B2 Cd1 F1 K1 O6 Zn2 [No. 163]
functional: DFT (r2SCAN)
mean net atomic charge of K from Bader analysis: 0.89 e
mean net atomic charge of Cd from Bader analysis: 1.39 e
mean net atomic charge of Zn from Bader analysis: 1.35 e
mean net atomic charge of B from Bader analysis: 2.41 e
mean net atomic charge of O from Bader analysis: -1.50 e
mean net atomic charge of F from Bader analysis: -0.82 e

YMgInSe3 [Cmcm]
functional: r²SCAN+rVV10
mean net atomic charge of Y from Bader analysis: 1.95 e
mean net atomic charge of Mg from Bader analysis: 1.63 e
mean net atomic charge of In from Bader analysis: 0.66 e
mean net atomic charge of Se from Bader analysis: -1.41 e

C21H13NOS2 [P-1]
functional: r²SCAN+rVV10
mean net atomic charge of C from Bader analysis: 0.06 e
mean net atomic charge of H from Bader analysis: 0.07 e
mean net atomic charge of O from Bader analysis: -1.19 e
mean net atomic charge of N from Bader analysis: -1.33 e
mean net atomic charge of S from Bader analysis: 0.12 e

Np3 O12 Rb2 Y1 [No. 2]
functional: r²SCAN+U
mean net atomic charge of Rb from Bader analysis: 0.92 e
mean net atomic charge of Y from Bader analysis: 2.30 e
mean net atomic charge of Np from Bader analysis: 2.91 e
mean net atomic charge of O from Bader analysis: -1.07 e

Ge7 Sr5 [No. 189]
functional: DFT (r2SCAN)
mean net atomic charge of Sr from Bader analysis: 1.34 e
mean net atomic charge of Ge from Bader analysis: -0.95 e

Pb7 Tl2 [No. 162]
functional: DFT (r2SCAN)
mean net atomic charge of Tl from Bader analysis: -0.02 e
mean net atomic charge of Pb from Bader analysis: 0.01 e

La1 Ni1 P1 Rh1 Sb1 [No. 129]
functional: DFT (r2SCAN)
mean net atomic charge of La from Bader analysis: 1.57 e
mean net atomic charge of Ni from Bader analysis: -0.10 e
mean net atomic charge of Rh from Bader analysis: -0.62 e
mean net atomic charge of Sb from Bader analysis: -0.15 e
mean net atomic charge of P from Bader analysis: -0.71 e

N2 V1 Y1 [No. 194]
functional: DFT (r2SCAN)
mean net atomic charge of Y from Bader analysis: 1.84 e
mean net atomic charge of V from Bader analysis: 1.61 e
mean net atomic charge of N from Bader analysis: -1.73 e

Ca3 Ge4 Ni2 [No. 12]
functional: DFT (r2SCAN)
mean net atomic charge of Ca from Bader analysis: 1.42 e
mean net atomic charge of Ni from Bader analysis: -0.63 e
mean net atomic charge of Ge from Bader analysis: -0.75 e

Br4 Ge1 Yb1 [No. 10]
functional: r²SCAN+rVV10
mean net atomic charge of Yb from Bader analysis: 1.56 e
mean net atomic charge of Ge from Bader analysis: 0.97 e
mean net atomic charge of Br from Bader analysis: -0.63 e

CsCaScBr6 [P312]
functional: r²SCAN+rVV10
mean net atomic charge of Cs from Bader analysis: 0.88 e
mean net atomic charge of Ca from Bader analysis: 1.56 e
mean net atomic charge of Sc from Bader analysis: 1.94 e
mean net atomic charge of Br from Bader analysis: -0.73 e

Al1 Pd2 Zr1 [No. 123]
functional: DFT (r2SCAN)
mean net atomic charge of Pd from Bader analysis: -1.57 e
mean net atomic charge of Zr from Bader analysis: 1.30 e
mean net atomic charge of Al from Bader analysis: 1.84 e